Simulation summary

gas-phase dissociative ionization e⁻ + PCl2(OiPr) → PCl(OiPr) + Cl⁺ + 2 e⁻ by CCSD(T)//ωB97X-D3(BJ) (remark: not checked against measurements) → thermochemical threshold energy at 0 K 16.45 eV
gas-phase dissociative electron attachment e⁻ + GaMe3(CO) → GaMe3⁻ + CO by CCSD(T)//ωB97X-D3(BJ) (remark: not checked against measurements) → thermochemical threshold energy at 0 K 0.28 eV
the gas-phase dissociative electron attachment e⁻ + Se(SH) → Se + SH⁻ by PBE0-D3(BJ)//ωB97X-D3(BJ) (remark: not checked against measurements) → thermochemical threshold energy at 0 K 0.64 eV
appearance of Cl⁺ from gaseous InCl2(AsH3) under electron impact (co-products: InCl(AsH3) + 2 e⁻) by B2GP-PLYP-D3(BJ)//ωB97X-D3(BJ) (remark: not checked against measurements) → thermochemical threshold energy at 0 K 14.85 eV
gas-phase dissociative ionization e⁻ + Ta(NtBu)(NMe2)2 → Ta(NMe2)2⁺ + NtBu + 2 e⁻ by ωB97M-V//ωB97X-D3(BJ) (remark: not checked against measurements; a ground state's spin is unsure; spin-contaminated) → thermochemical threshold energy at 0 K 11.59 eV
gas-phase formation of a rearranged NiPr2⁺ ion via e⁻ + InCl2(NiPr2) → InCl2 + NiPr2⁺ + 2e⁻ by B2GP-PLYP-D3(BJ)//ωB97X-D3(BJ) (remark: not checked against measurements) → thermochemical threshold energy at 0 K 7.56 eV
gas-phase ion-pair formation e⁻ + SiEtF → SiEt⁺ + F⁻ + e⁻ by PBE0-D3(BJ)//ωB97X-D3(BJ) (remark: not checked against measurements) → thermochemical threshold energy at 0 K 9.68 eV
gas-phase dissociative ionization e⁻ + Cu(acac)(CO) → Cu(acac) + CO⁺ + 2 e⁻, acac: acetylacetonato by B2GP-PLYP-D3(BJ)//ωB97X-D3(BJ) (remark: not checked against measurements) → thermochemical threshold energy at 0 K 15.75 eV
the gas-phase dissociative ionization e⁻ + Ni(CO)3(NMe3) → Ni(CO)3 + NMe3⁺ + 2 e⁻ by B2GP-PLYP-D3(BJ)//ωB97X-D3(BJ) (remark: not checked against measurements) → thermochemical threshold energy at 0 K 8.96 eV
the gas-phase dissociative ionization e⁻ + SiFBrI2 → SiFI2 + Br⁺ + 2 e⁻ by PBE0-D3(BJ)//ωB97X-D3(BJ) (remark: not checked against measurements) → thermochemical threshold energy at 0 K 15.47 eV
gas-phase dissociative electron attachment e⁻ + n-C4F9 → CF3CF2CF2CF⁻ + F, parent molecule: nonafluorobutyl radical by B2GP-PLYP-D3(BJ)//ωB97X-D3(BJ) (remark: not checked against measurements) → thermochemical threshold energy at 0 K 2.64 eV
electron-impact ion-pair formation from gas-phase Ir(N2) giving N2⁺ + Ir⁻ by PBE0-D3(BJ)//ωB97X-D3(BJ) (remark: not checked against measurements) → thermochemical threshold energy at 0 K 15.36 eV
HfFCl⁻ formation by electron attachment to gas-phase HfFCl2 with loss of a neutral chlorine atom by PBE0-D3(BJ)//ωB97X-D3(BJ) (remark: not checked against measurements) → thermochemical threshold energy at 0 K 4.13 eV
the gas-phase ion-pair formation e⁻ + SiCl2(SH) → SiCl2⁺ + SH⁻ + e⁻ by B2GP-PLYP-D3(BJ)//ωB97X-D3(BJ) (remark: not checked against measurements) → thermochemical threshold energy at 0 K 9.35 eV
gas-phase ion-pair formation e⁻ + AlMe2(AsH3) → AlMe(AsH3)⁺ + CH3⁻ + e⁻ by B2GP-PLYP-D3(BJ)//ωB97X-D3(BJ) (remark: not checked against measurements) → thermochemical threshold energy at 0 K 8.74 eV
the gas-phase dissociative ionization e⁻ + CuCp(PF3) → Cu(PF3) + Cp⁺ + 2 e⁻ by PBE0-D3(BJ)//ωB97X-D3(BJ) (remark: not checked against measurements) → thermochemical threshold energy at 0 K 12.00 eV
appearance of H⁺ from gaseous InH2(AsH3) under electron impact (co-products: InH(AsH3) + 2 e⁻) by r2SCAN-D4//ωB97X-D3(BJ) (remark: not checked against measurements) → thermochemical threshold energy at 0 K 15.27 eV
gas-phase ion-pair formation e⁻ + SnMe2(OH)2 → SnMe2(OH)⁺ + OH⁻ + e⁻ by B2GP-PLYP-D3(BJ)//ωB97X-D3(BJ) (remark: not checked against measurements) → thermochemical threshold energy at 0 K 8.89 eV
dissociative ionization of gas-phase WOBr by electron impact to give WBr⁺ + O + 2e⁻ by ωB97M-V//ωB97X-D3(BJ) (remark: not checked against measurements) → thermochemical threshold energy at 0 K 15.24 eV
reaction TiI(g) + e⁻ → Ti⁺(g) + I⁻(g) + e⁻ by CCSD(T)//ωB97X-D3(BJ) (remark: not checked against measurements) → thermochemical threshold energy at 0 K 6.90 eV
gas-phase dissociative attachment (e + AlH(CF3) → CF3 + AlH⁻) by PBE0-D3(BJ)//ωB97X-D3(BJ) (remark: not checked against measurements) → thermochemical threshold energy at 0 K 1.56 eV
gas-phase dissociative ionization e⁻ + MgCl(OtBu) → MgCl⁺ + OtBu + 2 e⁻ by r2SCAN-D4//ωB97X-D3(BJ) (remark: not checked against measurements) → thermochemical threshold energy at 0 K 11.66 eV
appearance of F⁺ from gaseous WFCl3 under electron impact (co-products: WCl3 + 2 e⁻) by PBE0-D3(BJ)//ωB97X-D3(BJ) (remark: not checked against measurements) → thermochemical threshold energy at 0 K 22.42 eV
gas-phase dissociative attachment (e + WO(OH)2 → OH + WO(OH)⁻) by r2SCAN-D4//ωB97X-D3(BJ) (remark: not checked against measurements; a ground state's spin is unsure) → thermochemical threshold energy at 0 K 4.07 eV
gas-phase dissociative ionization e⁻ + ZnMeEt → ZnEt⁺ + CH3 + 2 e⁻ by B2GP-PLYP-D3(BJ)//ωB97X-D3(BJ) (remark: not checked against measurements) → thermochemical threshold energy at 0 K 9.94 eV
gas-phase ion-pair formation e⁻ + Me2S → SMe⁻ + CH3⁺ + e⁻, parent molecule: dimethyl sulfide by ωB97M-V//ωB97X-D3(BJ) (remark: not checked against measurements) → thermochemical threshold energy at 0 K 11.05 eV
the gas-phase dissociative ionization e⁻ + HfCl3(NCO) → HfCl3⁺ + NCO + 2 e⁻ by PBE0-D3(BJ)//ωB97X-D3(BJ) (remark: not checked against measurements) → thermochemical threshold energy at 0 K 13.15 eV
gas-phase dissociative ionization e⁻ + SnH3(SMe) → SnH3 + SMe⁺ + 2 e⁻ by B2GP-PLYP-D3(BJ)//ωB97X-D3(BJ) (remark: not checked against measurements) → thermochemical threshold energy at 0 K 12.04 eV
gas-phase dissociative ionization e⁻ + MoCpCl2 → MoCpCl⁺ + Cl + 2 e⁻ by r2SCAN-D4//ωB97X-D3(BJ) (remark: not checked against measurements) → thermochemical threshold energy at 0 K 10.51 eV
electron-induced ion-pair dissociation of gaseous Ir(CO)(N2) into N2⁺ and Ir(CO)⁻ by CCSD(T)//ωB97X-D3(BJ) (remark: not checked against measurements; includes a large, rough spin-orbit shift) → thermochemical threshold energy at 0 K 15.14 eV
dissociative electron ionisation of isolated HfH3(SH) (products: HfH3, SH⁺, 2 e⁻) by PBE0-D3(BJ)//ωB97X-D3(BJ) (remark: not checked against measurements) → thermochemical threshold energy at 0 K 14.64 eV
gas-phase dissociative attachment (e + CHF2CF2CH2F → CH2F + CHF2CF2⁻), parent molecule: 1,1,2,2,3-pentafluoropropane by PBE0-D3(BJ)//ωB97X-D3(BJ) (remark: not checked against measurements) → thermochemical threshold energy at 0 K 2.46 eV